Calculated properties

Calculations on the 4H-SiC–a-Si0.8Sc0.2O1.9 interface with r2SCAN with hybrid band edges (remark: a learned potential made the glass) yield a hole barrier height of 3.03 eV. With r2SCAN+rVV10, we obtain for Im-3m Na(100) on Pnma PtGe(001), fit 3 an interfacial work of separation of 1.52 J m⁻², a closest atomic contact across the interface of 2.88 Å and a junction contact potential of -2.09 eV. Calculations on ZrNb2Al4 (space group I4/mmm) with r²SCAN yield a calculated Eg of 0.0 eV. With r2SCAN+rVV10 with HSE06 band edges, we obtain for P-4m2 InGaSb2(100) [zincblende (110)] on P42/mnm NiF2(100) a valence band offset ΔEv (positive if lower in NiF2) of 3.88 eV and a conduction band offset ΔEc (positive if lower in NiF2) of -2.00 eV. With derived from HSE06 and from an estimate of the branch point (r2SCAN), we obtain for Zn3Ba2As2O2 (space group I4/mmm, No. 139) a shifted CNL position E_CNL − EV of 0.572 eV. With r2SCAN+rVV10, we obtain for YIr2(110) (Fd-3m) on Cu2GeS3(010) (Cc) (remark: this method failed a lab check: work of separation) an interfacial work of separation of 2.56 J m⁻². Calculations on Cu3Au(111) on top of rock salt-type TaC(001) with r2SCAN+rVV10 yield an interfacial work of separation of 2.17 J m⁻², a work of adhesion (lesser of the work of separation and twice the metal surface energy) of 2.17 J m⁻², a wetting angle θ of 70.4 ° and an interface distance d_int of 2.31 Å. With r2SCAN+rVV10, we obtain for Fm-3m Au(111) on Pnma BaCO3(100) (remark: this method failed a lab check: work of separation) an interfacial work of separation of 0.539 J m⁻². With r2SCAN+rVV10, we obtain for PtAl(100) (P2_13) on ZrO2(100) (P4_2/nmc), fit 2 (remark: this method failed a lab check: work of separation) an interfacial work of separation of 1.70 J m⁻². Calculations on the Sc4C3(100) (I-43d)/Si2N2O(110) (Cmc2_1) interface with r2SCAN+rVV10 with HSE06 band edges yield a valence band offset ΔEv (positive if lower in Si2N2O) of 4.08 eV and a conduction band offset ΔEc (positive if lower in Si2N2O) of -1.60 eV. Calculations on the In2AsP(110)/TiAl interface with r2SCAN with HSE06 band edges (remark: this method failed a lab check: a barrier's change between two contacts on one III–V crystal; this method failed a lab check: a barrier's change between two nitrides or other such compounds on Si or Ge) yield a Schottky barrier Φn of -0.157 eV and a Schottky barrier Φp of 0.908 eV. With r2SCAN+rVV10 with HSE06 band edges, we obtain for R-3m Ge4As2Te7(0001) on P21/c TaON(100) a valence band offset ΔEv (positive if lower in TaON) of 2.62 eV and a conduction band offset ΔEc (positive if lower in TaON) of -0.292 eV. With r2SCAN+rVV10 with HSE06 band edges, we obtain for monolayer PtS2/TiS2 (remark: this method failed a lab check: a barrier's change between two contacts, against spectra) a Schottky barrier Φn of 1.52 eV and a Schottky barrier Φp of 1.13 eV. Calculations on the InxGa1−xAs (x = 0.9375)/GaAs1−xSbx (x = 0.9375) heterojunction, (110) orientation, at the in-plane lattice constant of In0.9375Ga0.0625As with HSE06+SOC yield a conduction band offset ΔEc (positive if lower in In0.9375Ga0.0625As) of 0.870 eV, a valence band offset ΔEv (positive if lower in GaAs0.0625Sb0.9375) of -0.605 eV, a calculated band gap Eg of In0.9375Ga0.0625As of 0.316 eV and a calculated band gap Eg of GaAs0.0625Sb0.9375 of 0.582 eV. Calculations on an amorphous SiO2/HfO2 gate stack with 50% Al–50% Eu oxide dipole layer with r²SCAN (remark: a learned potential made the glass) yield a Vt shift of -0.202 V, an increase in stack thickness of 2.31 Å and a per-cation energy referenced to the corresponding crystalline oxide of 0.016 eV. With r2SCAN+rVV10, we obtain for Pnnm RuAs2(010) on Fd-3m Si(110), fit 3 an interfacial work of separation of 2.57 J m⁻², a closest atomic contact across the interface of 2.36 Å and an interface dipole (ID) of -0.280 eV.